{"compound": "Nb5Cr", "space_group": "P4/mmm", "method": "DFT (r2SCAN)", "volumetric mass density [g cm⁻³]": 8.450, "mean nearest-neighbor separation [Å]": 2.771, "a-axis length [Å]": 3.214, "cell parameter along the c axis [Å]": 9.825, "average distance from the Nb site to its first coordination shell [Å]": 2.971}
{"compound": "BrCaF", "space_group": "F4̄3m, cubic", "method": "DFT (r2SCAN)", "volumetric mass density [g cm⁻³]": 3.442, "mean nearest-neighbor separation [Å]": 2.792, "average distance between F and its 4 nearest neighbours [Å]": 2.792, "average distance between Br and its 4 nearest neighbours [Å]": 2.792}